A surface O atom (bonded to Si, and to Si of the adsorbate; 0.1 Å above the adsorbate-free surface's top heavy atom) beside the adsorbed product of the step O-SiHCl2* + H2O → O-SiHCl(OH)* + HCl (earlier: SiHCl3 binds at O-H and loses Cl as HCl) on α-cristobalite SiO2(101) with 4.9 Q³ silanols/nm² (adsorbed at an areal density of 0.61/nm²) was studied in HSE06 ΔSCF on r2SCAN+rVV10 geometries (remark: its lab check passed, but had no case like this; the product may have lower forms), where its O 1s core ionization energy (relative to the vacuum level of the surface with no adsorbate, calibrated using one experimental peak) equals 538.07 eV and its O 1s binding energy shift relative to the substrate peak equals 0.12 eV.
Within PBEsol ΔSCF on r2SCAN+rVV10 geometries, a surface O atom (bonded to 2 Hf, and to Hf of the adsorbate; 0.1 Å below the adsorbate-free surface's top heavy atom) beside reacted Hf(NMe2)4 (turned into C8H25HfN4 (with H from the slab, on Hf and O)) on hydroxylated monoclinic HfO2 (001) facet with 7.6 μ-OH groups per nm² (adsorbed at an areal density of 0.95/nm²) (remark: its lab check passed, but had no case like this; other products may be lower) is found to have an O 1s core ionization energy (relative to the vacuum level of the surface with no adsorbate, calibrated using one experimental peak) of 535.17 eV and an O 1s binding energy shift relative to the substrate peak of -0.23 eV.
A surface O atom (bonded to H and Al, and to B of the adsorbate; 0.1 Å below the adsorbate-free surface's top heavy atom) beside intact adsorbed BCl3 on amorphous Al2O3 surface at a coverage of 7.2 OH per nm² (adsorbed at an areal density of 0.90/nm²) was studied in PBEsol ΔSCF on r2SCAN+rVV10 geometries (remark: its lab check passed, but had no case like this; one small patch, and a learned potential made the glass; the surface is metastable, as it has a lower form; a bond of the surface opens), where its O 1s core ionization energy (relative to the vacuum level of the surface with no adsorbate, calibrated using one experimental peak) equals 538.75 eV and its O 1s binding energy shift relative to the substrate peak equals 2.71 eV.